FeGeAsO (Pmc2_1) / r²SCAN / ρ 5.39 g/cc
IrBaO3 (P6_3/mmc) / r²SCAN (remark: elastically unstable) / ρ 8.58 g/cc [experimental value: IrBaO3 (9R, C2/m): density = 8.84 g/cm³ (crystallographic density)]
filled skutterudite Fe4BaAs12 / r²SCAN / ρ 7.07 g/cc
FeHf6Sb2 (P-62m) / r²SCAN / ρ 12.3 g/cc
BiTiZr (P4/nmm) / r²SCAN / ρ 8.85 g/cc
AgPdSn2F11 (C2/m) / r²SCAN / ρ 4.88 g/cc
InSbF6 (C2/m) / r²SCAN / ρ 4.06 g/cc
Ba2Pd4ZnAs3 (P-4m2) / r²SCAN / ρ 7.87 g/cc
Ge3PO4F3 (R3) / r²SCAN / ρ 3.47 g/cc
Au3ScLa2Ge4 (P-4m2) / r²SCAN / ρ 9.26 g/cc
AlFe7 (Fm-3m) / r²SCAN (remark: elastically unstable) / ρ 7.12 g/cc
PtCuO3 (Cmmm) / r²SCAN (remark: elastically unstable) / ρ 9.45 g/cc
Cu2O2F (C2/c) / r²SCAN / ρ 5.36 g/cc
β-Po / r2SCAN+rVV10 / ρ 9.52 g/cc [experimental value: density = 9.4 g/cm³ (β, simple rhombohedral)]
Au2PdBa8P (P2/m) / r²SCAN / ρ 4.74 g/cc
Rb2NbOCl5 (I4mm) / r2SCAN+rVV10 / ρ 3.19 g/cc
K2ZnCl4 (Pnma) / r2SCAN+rVV10 / ρ 2.47 g/cc
HgBiN (P-1) / r2SCAN+rVV10 / ρ 7.79 g/cc
CaCuTeO5 (C2/c) / r²SCAN / ρ 5.17 g/cc
Bi2S3O12 (C2/c) / r²SCAN / ρ 4.01 g/cc [experimental value: Bi2S3O12 (phase not stated): density = 5.08 g/cm³]
CeTe (Pm-3m) / r2SCAN+rVV10 / ρ 7.53 g/cc
LaMg4In2 (P42/mnm) / r²SCAN (remark: elastically unstable) / ρ 4.35 g/cc
Cu4CaSr2O8 (Cmmm) / r²SCAN (remark: elastically unstable) / ρ 5.27 g/cc
Hg2Ce (P6/mmm) / r²SCAN / ρ 12 g/cc
C13H17NO (P2_1) / r2SCAN+rVV10 / ρ 1.27 g/cc
C6H5BrN2 (P21/c) / r2SCAN+rVV10 / ρ 1.87 g/cc
CoSrF4 (I4_1/a) / r2SCAN+U (remark: elastically unstable) / ρ 4.30 g/cc
K2CuFeC6N6 (C2/m) / r²SCAN / ρ 2.35 g/cc
FeRb3F6 (Fm-3m) / r2SCAN+U / ρ 3.76 g/cc
Al2BaO4 (P2_12_12_1) / r²SCAN / ρ 4.07 g/cc [experimental value: Al2BaO4 (P63): density = 3.99 g/cm³]
VGaZnO4 (C2/m) / r2SCAN+U / ρ 5.63 g/cc
LaSn2Sb2 (Cmcm) / r2SCAN+rVV10 / ρ 6.97 g/cc